Computed values

an isolated slab with 6 metal-atom layers built from bulk ferroelectric Pca21 Hf$_{0.5}$Zr$_{0.5}$O$_2$ in the (111) orientation (polar axis c, Hf and Zr in alternate planes, with 1 × (OH⁻ added on the positive face and H⁺ added on the negative face), doped with 1 Si for Hf per 45 Å² cell, dopants in the outermost cation layer at the polarization's negative face) was studied in PBEsol on r²SCAN+rVV10 geometries (remark: the same calculation in r2SCAN+rVV10 missed its lab check; includes a lasting rearrangement of the host), where its segregation energy from the film's middle (negative if favorable) equals -1.369 eV per Si.
Within one-shot HSE06 on r²SCAN+rVV10 orbitals and geometries, a slab model of the tetragonal ZrO$_2$ (101) surface (P42/nmc, free-standing, 6 cation layers) (indexed on a 3.6 × 3.6 × 5.2 Å cell, with 2 H2O taken up on each face, doped with 1 Si for Zr per 45 Å² cell, dopants in the second cation layer) (remark: the same calculation in r2SCAN+rVV10 missed its lab check) is found to have a segregation energy from the film's middle (negative if favorable) of -0.527 eV per Si.
a P-3m1 hexagonal La$_2$O$_3$ (0001) film, free-standing, 6 cation layers (indexed on a 3.9 × 3.9 × 6.1 Å cell, 2×2 cell, bare, doped with 1 Si for La and 1 N for O per 53 Å² cell, dopants in the outermost cation layer) was studied in LDA on r²SCAN+rVV10 geometries (remark: the same calculation in r2SCAN+rVV10 missed its lab check; includes a lasting rearrangement of the host), where its segregation energy from the film's middle (negative if favorable) equals -1.832 eV per Si.